First-principles data

With DFT-HSE06, we obtain for a C adatom dangling bond above a second-layer C, backed by three Si, near the nitrided SiO2/4H-SiC interface on the polar faces (0.5 Å into the amorphous SiO2 from interface 1, the Si face, (0001), of 4H-SiC against nitrided SiO2, total charge -1, reaction: C-H + H in a bond of the channel → bare C + H2) (remark: one path at one site in one model; the bonds that change differ from those named; a lower spin state wasn't relaxed; this method missed its lab check) an energy of the initial state relative to the neutral dangling bond alone, H2 in the gas and an electron at the conduction edge of 4H-SiC of -3.83 eV, an energy of the transition state relative to the neutral dangling bond alone, H2 in the gas and an electron at the conduction edge of 4H-SiC of 0.59 eV and an energy of the final state relative to the neutral dangling bond alone, H2 in the gas and an electron at the conduction edge of 4H-SiC of -0.24 eV.